Computed values

PET-MAD-S 1.6+D3(BJ) (machine-learned potential) gives orthorhombic K2PbSnICl5 (Pmmm, orthorhombic) an enthalpy of formation of -1.53 eV per atom.
PET-OMat-S (machine-learned potential) gives hexagonal YPt4B (P6/mmm, hexagonal) an enthalpy of formation of -0.79 eV per atom.
PBEsol gives NaY2CuS4 (Cmcm) an enthalpy of formation of -1.68 eV per atom.
PBEsol gives NaCuTe (P4/nmm) an enthalpy of formation of -0.46 eV per atom.
PBEsol predicts that orthorhombic TaV3O8 (Cmmm, orthorhombic) has an enthalpy of formation of -2.56 eV per atom.
SevenNet-l3i5 (machine-learned potential) predicts that monoclinic HfSnS4 (Pc, monoclinic) has an enthalpy of formation of -0.80 eV per atom.
PET-OMAD-S (machine-learned potential) predicts that monoclinic InSb3SeTe5 (Cm, monoclinic) (remark: doubtful: it includes the strain energy of another functional's geometry) has an enthalpy of formation of -0.12 eV per atom.
WC gives monoclinic Y2ZrO5 (C2/c, monoclinic) (remark: doubtful: it includes the strain energy of another functional's geometry) an enthalpy of formation of -3.59 eV per atom.